compound; system; theory; remark; result
C11b MoSi2(110)/C11b MoSi2(110) interface containing 11.3 × 10¹⁴ F atoms/cm²; sequence from the lowest layer up, close-packed atomic rows parallel to each other; r²SCAN + Landauer transport; "this method missed its lab check on sharp joins of pure metals; an idealized interface; sensitive to the cell, as the crystal has few channels"; "RA product 645 fΩ m²; mean probability of electron backscattering at the interface 98.6 %; Landauer conductance divided by cross-sectional area 0.001530 ×10¹⁵ S/m²"
Mo/Ta2ON/Mo trilayer of bcc Mo(110) and approximately 10 Å of Ta2ON quenched from the melt; averaged over 3 small configurations, listed bottom upward, close-packed rows parallel; r²SCAN + Landauer transport; "this method missed its lab check on sharp joins of pure metals; a learned potential made the glass; the film is partly ordered"; RA product 6.76 fΩ m²
relaxed (1 2 1) fault (1/2[1 -1 1] APB → R ≈ [0.59 -0.59 0.59]) in the CsCl-type phase of RuAl; -; LAK + Landauer transport; "the same calculation in r2SCAN missed its lab check on pure metals' clean boundaries; it slid to another displacement vector as it relaxed"; "RA product 1.27 fΩ m²; mean probability of electron backscattering at the interface 63.4 %; Landauer conductance divided by cross-sectional area 0.4979 ×10¹⁵ S/m²"
the (10-14)[1-210] symmetric tilt grain boundary in hcp Re; -; PBEsol + SOC + Landauer transport; the same calculation in r2SCAN missed its lab check; "RA product 1.22 fΩ m²; mean probability of electron backscattering at the interface 55.4 %; Landauer conductance divided by cross-sectional area 0.4548 ×10¹⁵ S/m²"
stacking fault on (1 1 0) with displacement vector 1/4[1 -1 1] in C11b WSi2; -; PBEsol + SOC + Landauer transport; "the same calculation in r2SCAN missed its lab check on pure metals' clean boundaries; sensitive to the cell, as the crystal has few channels"; "RA product 21.9 fΩ m²; mean probability of electron backscattering at the interface 74.4 %; Landauer conductance divided by cross-sectional area 0.03393 ×10¹⁵ S/m²"
(1 1 -2 10)[1-100] symmetrical tilt boundary in hexagonal close-packed ruthenium; -; LAK + Landauer transport; the same calculation in r2SCAN missed its lab check; "RA product 0.765 fΩ m²; mean probability of electron backscattering at the interface 57.2 %; Landauer conductance divided by cross-sectional area 0.7472 ×10¹⁵ S/m²"
Σ5 (210)[001] symmetric tilt grain boundary in bcc Mo; -; PBEsol + Landauer transport; the same calculation in r2SCAN missed its lab check; "RA product 0.909 fΩ m²; mean probability of electron backscattering at the interface 53.3 %; Landauer conductance divided by cross-sectional area 0.5857 ×10¹⁵ S/m²"
the fcc Ir(111) / 7 atomic planes of Ta-terminated rock-salt TaN(111) / fcc Ir(111) junction; listed from the bottom up, matched at 4:3:4 surface cells, strained by up to 0.7%, each crystal's close-packed rows turned from the last one's by 30° then 30°, the two leads twinned; r²SCAN + Landauer transport; "this method missed its lab check on sharp joins of pure metals; an idealized interface"; "RA product 1.25 fΩ m²; mean probability of electron backscattering at the interface 70.2 %; Landauer conductance divided by cross-sectional area 0.5602 ×10¹⁵ S/m²"
the fcc Ir(111) / 6.9 Si atoms per nm² / fcc Ir(111) junction; listed from the bottom up, close-packed rows parallel, the two leads aligned; r²SCAN + Landauer transport; "this method missed its lab check on sharp joins of pure metals; an idealized interface"; "RA product 0.639 fΩ m²; mean probability of electron backscattering at the interface 54.8 %; Landauer conductance divided by cross-sectional area 0.8573 ×10¹⁵ S/m²"
the Σ83 (735)[11-2] symmetric tilt grain boundary in fluorite CoSi2; -; PBEsol + Landauer transport; "the same calculation in r2SCAN missed its lab check on pure metals' clean boundaries; may depend on the cell's size"; "RA product 1.55 fΩ m²; mean probability of electron backscattering at the interface 55.9 %; Landauer conductance divided by cross-sectional area 0.3613 ×10¹⁵ S/m²"
the fcc Cu(111) / 4 atomic planes of rock-salt HfN(001) / fcc Cu(111) junction; listed from the bottom up, matched at 15:8:15 surface cells, strained by up to 1.8%, close-packed rows parallel, the two leads aligned; PBEsol + Landauer transport; "the same calculation in r2SCAN missed its lab check on sharp joins of pure metals; an idealized interface"; "RA product 2.85 fΩ m²; mean probability of electron backscattering at the interface 76.1 %; Landauer conductance divided by cross-sectional area 0.2669 ×10¹⁵ S/m²"
CsCl-structured IrAl(110) on both sides of 3.2 O atoms per square nanometre; sequence from the lowest layer up, close-packed atomic rows parallel to each other; PBEsol + SOC + Landauer transport; "the same calculation in r2SCAN missed its lab check on sharp joins of pure metals; an idealized interface"; "RA product 6.18 fΩ m²; mean probability of electron backscattering at the interface 65.0 %; Landauer conductance divided by cross-sectional area 0.1052 ×10¹⁵ S/m²"
Σ37 (750)[001] symmetric tilt grain boundary in bcc Nb; -; LAK + Landauer transport; the same calculation in r2SCAN missed its lab check; "RA product 0.497 fΩ m²; mean probability of electron backscattering at the interface 48.0 %; Landauer conductance divided by cross-sectional area 0.9645 ×10¹⁵ S/m²"
the fcc Cu(111) / Al3-terminated C15 Al2La(111) junction; listed from the bottom up, matched at 16:3 surface cells, strained by up to 0.8%, each crystal's close-packed rows turned from the last one's by 30°; r²SCAN + Landauer transport; "this method missed its lab check on sharp joins of pure metals; an idealized interface; a lower structure may exist"; "RA product 1.91 fΩ m²; average probability that an electron coming from the lower Cu is reflected 74.3 %; average electron reflection probability on incidence from the upper Al2La 34.7 %; Landauer conductance divided by cross-sectional area 0.2859 ×10¹⁵ S/m²"
bcc Mo(110) / D513 Ni2Al3(11-20) junction; stack given from the bottom upwards, 9:2 matched surface cells, coherency strain up to 1.9%, azimuthal misorientation 12° between successive crystals' close-packed rows; PBEsol + Landauer transport; "the same calculation in r2SCAN missed its lab check on sharp joins of pure metals; an idealized interface"; "RA product 2.05 fΩ m²; average probability that an electron coming from the lower Mo is reflected 74.3 %; average electron reflection probability on incidence from the upper Ni2Al3 49.9 %; Landauer conductance divided by cross-sectional area 0.3024 ×10¹⁵ S/m²"
Σ9 (111)/(-1-15)[1-10] asymmetric tilt grain boundary in L12 Al3Sc; -; r²SCAN + Landauer transport; this method missed its lab check on pure metals' clean boundaries; "RA product 2.03 fΩ m²; mean probability of electron backscattering into the (111) grain for incidence from that grain 51.8 %; mean probability of electron backscattering into the (-1-15) grain for incidence from that grain 54.6 %; Landauer conductance divided by cross-sectional area 0.2625 ×10¹⁵ S/m²"
hcp Ru(0001) / D513 Cu2Al3(11-20) junction; stack given from the bottom upwards, 11:2 matched surface cells, coherency strain up to 2%, azimuthal misorientation 1° between successive crystals' close-packed rows; LAK + Landauer transport; "the same calculation in r2SCAN missed its lab check on sharp joins of pure metals; an idealized interface"; "RA product 3.26 fΩ m²; average probability that an electron coming from the lower Ru is reflected 86.8 %; average electron reflection probability on incidence from the upper Cu2Al3 58.6 %; Landauer conductance divided by cross-sectional area 0.2232 ×10¹⁵ S/m²"
hcp Ru(0001)/CrB-type HfAl(001) interface; bottom-up, matched 8:3 in-plane cells, ≤ 2% lattice strain, aligned close-packed directions; PBEsol + Landauer transport; "the same calculation in r2SCAN missed its lab check on sharp joins of pure metals; an idealized interface"; "RA product 2.66 fΩ m²; average probability that an electron coming from the lower Ru is reflected 85.6 %; average electron reflection probability on incidence from the upper HfAl 41.5 %; Landauer conductance divided by cross-sectional area 0.2389 ×10¹⁵ S/m²"
bcc Mo(110) / about 10 Å of melt-quenched TaN / fcc Cu(111) junction; the lowest in energy of 3 small samples, listed from the bottom up, matched at 11:14 surface cells, strained by up to 1.7%, each crystal's close-packed rows turned from the last one's by 4°; PBEsol + Landauer transport; "the same calculation in r2SCAN missed its lab check on sharp joins of pure metals; a learned potential made the glass"; "RA product 4.00 fΩ m²; average probability that an electron coming from the lower Mo is reflected 82.8 %; average electron reflection coefficient, incident from the top Cu 81.6 %; Landauer conductance divided by cross-sectional area 0.2055 ×10¹⁵ S/m²"
Σ3 (110)/(114)[1-10] asymmetric tilt grain boundary in rock-salt ZrN; -; PBEsol + Landauer transport; the same calculation in r2SCAN missed its lab check on pure metals' clean boundaries; "RA product 1.41 fΩ m²; mean probability of electron backscattering into the (110) grain for incidence from that grain 61.9 %; mean probability of electron backscattering into the (114) grain for incidence from that grain 60.3 %; Landauer conductance divided by cross-sectional area 0.4334 ×10¹⁵ S/m²"
bcc Mo(110) / D022 Al3Ti(112) junction; bottom-up, matched 12:3 in-plane cells, ≤ 0.8% lattice strain, aligned close-packed directions; LAK + Landauer transport; "the same calculation in r2SCAN missed its lab check on sharp joins of pure metals; an idealized interface"; "RA product 1.77 fΩ m²; average probability that an electron coming from the lower Mo is reflected 71.8 %; average electron reflection probability on incidence from the upper Al3Ti 39.3 %; Landauer conductance divided by cross-sectional area 0.3147 ×10¹⁵ S/m²"
fcc Ir(111) / Ti-terminated C49 TiSi2(010) junction; stack given from the bottom upwards, 12:6 matched surface cells, coherency strain up to 2.1%, azimuthal misorientation 14° between successive crystals' close-packed rows; r²SCAN + Landauer transport; "this method missed its lab check on sharp joins of pure metals; an idealized interface; may not be converged"; "RA product 7.38 fΩ m²; average probability that an electron coming from the lower Ir is reflected 94.8 %; average electron reflection probability on incidence from the upper TiSi2 53.6 %; Landauer conductance divided by cross-sectional area 0.1006 ×10¹⁵ S/m²"
bcc Mo/fcc Ir heterointerface with Mo(110) ∥ Ir(111) as the contact planes; lowest in energy among 3 small supercells, in bottom-up order, commensurate at 14:15 surface cells, at most 1.1% strain, 11° relative rotation of close-packed rows, roughly 25% of atoms randomly interchanged between the two interfacial monolayers; LAK + Landauer transport; "the same calculation in r2SCAN missed its lab check on sharp joins of pure metals; the mixing is imposed, and needn't be stable"; "RA product 1.05 fΩ m²; average probability that an electron coming from the lower Mo is reflected 49.6 %; average electron reflection coefficient, incident from the top Ir 69.3 %; Landauer conductance divided by cross-sectional area 0.5686 ×10¹⁵ S/m²"
Σ17(530) symmetric grain boundary with a [001] tilt axis in FCC Ag; -; LAK + Landauer transport; the same calculation in r2SCAN missed its lab check; "RA product 0.129 fΩ m²; mean probability of electron backscattering at the interface 10.4 %; Landauer conductance divided by cross-sectional area 0.8032 ×10¹⁵ S/m²"